Compound  Symmetry  Functional  Remark  Mixing energy relative to LaTi₂O₆ and LaSn₂O₆ in the I-42m structure [meV per atom]
LaTiSnO₆  I-4  LDA  doubtful: the cell and its end members may not have kept one structure  1.782